First-principles data

At the ωB97M(2)//PBE0-D3(BJ) level, the gas-phase reaction Al(OiPr)3 → Al(OiPr)2 + OiPr (remark: not checked against measurements) shows a bond dissociation enthalpy at 298 K of 485.6 kJ/mol.